We ran HSE06 ΔSCF on r²SCAN geometries on a Hg dopant on a Ga site (Hg_Ga) in zinc-blende GaP (charge -1, atom: Ga with 4 P at 2.32 to 2.37 Å, 3.9 Å from the defect) (remark: such values missed their lab check, which had only other elements; one k-point can split like atoms by about 0.3 eV) and found that its ΔE_B(Ga 2p) relative to the perfect crystal is -0.35 eV. We ran HSE06 ΔSCF on r²SCAN geometries on a Ga atom (neighbours O at 1.86, 1.87 and 1.88 Å; H at 1.58 Å; nearest metal Ga at 3.03 Å; 1.58 Å from the defect) at an O vacancy holding one H (charge -1; as H on metal; the missing O was bonded to 1 In and 2 Ga; nearest metals Ga at 1.8 Å, Ga at 2.0 Å, In at 2.5 Å, Zn at 3.3 Å and Ga at 3.4 Å) in amorphous multicomponent oxide with In, Ga and Zn cations in a mole ratio of 1:4:1 (remark: not checked against measurements; a learned potential made the glass; it may ionize in a larger cell; metals trap two of the electrons, and in HSE06 such forms are almost never as stable as charge +1; without the cell's charged background, about 0.2 eV higher per unit of positive charge) and found that its Ga 2p XPS binding energy shift vs. the mean over Ga atoms in the defect-free film is 0.14 eV. When a Ga atom (neighbours O at 1.81, 1.87, 1.92, 2.08 and 2.08 Å; nearest metal In at 3.06 Å; 2.73 Å from the defect) at interstitial H (charge +1; as a hydroxyl; nearest metals In at 2.5 Å, In at 2.5 Å, In at 2.7 Å, Ga at 2.7 Å and Ga at 2.7 Å) in amorphous In-Ga mixed oxide with a molar In-to-Ga ratio of 1:2 is calculated with LAK ΔSCF on r²SCAN geometries (remark: not checked against measurements; a learned potential made the glass; without the cell's charged background, about 0.2 eV higher per unit of positive charge), the Ga 2p XPS binding energy shift vs. the mean over Ga atoms in the defect-free film is 0.10 eV. We ran LAK ΔSCF on r²SCAN geometries on the nearest metal to an H on metal at an O vacancy holding two H (charge 0) in amorphous Ga-Zn oxide (Ga:Zn = 2:1) (remark: not checked against measurements; a learned potential made the glass) and found that its site-averaged Ga 2p CLS (15 Ga sites, site BE minus mean Ga BE in the defect-free film) is -0.08 eV, its Ga 2p BE shift vs. the defect-free film's Ga mean (lowest of 15 Ga sites) is -0.72 eV, its Ga 2p core-level shift (CLS) from the mean Ga 2p BE of the defect-free film, maximum across the 15 sites that are Ga is 0.42 eV and its Ga 2p binding energy shift scatter (1σ, 15 sites where the selected atom is Ga) is 0.34 eV. When a Ga atom (neighbours O at 1.83, 1.83, 1.86 and 1.90 Å; nearest metal Ga at 3.07 Å) in glassy Ga₂O₃ (defect-free, quenched sample 5) is calculated with r²SCAN ΔSCF (remark: not checked against measurements; a learned potential made the glass), the Ga 2p XPS binding energy shift vs. the mean over Ga atoms in the defect-free film is 0.13 eV. We ran r²SCAN ΔSCF on HSE06 geometries on a Ga atom (bonded to 3 N at 1.94 Å; 2.0 Å from the defect's centre; 3.5 Å into the Al0.25Ga0.75N from the interface at the N face (000-1) of GaN) at an N vacancy (charge +1; 4.1 Å into the Al0.25Ga0.75N from the interface at the N face (000-1) of GaN) in a stack of pseudomorphic Al₀.₂₅Ga₀.₇₅N/GaN(0001) (remark: atoms' shifts narrowly missed their lab check; one small model of the interface; the alloy is an ordered stand-in) and found that its E_B(Ga 2p, with defect) − E_B(Ga 2p, same atom without defect) is 0.50 eV.